Simulation summary

PET-OMat-S (machine-learned potential) gives VTaNb2N4 in P-6m2 (P-6m2 order with 9% unlike pairs) a transverse speed of sound in a polycrystal of 4.729 km/s and an elastic Debye temperature of 712.5 K. PET-OMat-S (machine-learned potential) gives CoCu₂Al₃ in P4/mmm (remark: without LO-TO splitting) a highest zone-center phonon of 367 cm⁻¹. LDA predicts that Na₂H in P3̄m1 has a density of 1.348 g/cm³, a mean distance to the nearest neighbour of 2.397 Å, a lattice constant a of 3.343 Å, a lattice constant c of 5.981 Å and a mean distance from the Na site to its 3 nearest neighbours of 2.397 Å. PBE+U gives Li3CoP2O8 in P21/m a lattice constant a of 4.712 Å, a lattice constant b of 5.895 Å, a lattice constant c of 10.16 Å and a β of the conventional cell of 90.10 °.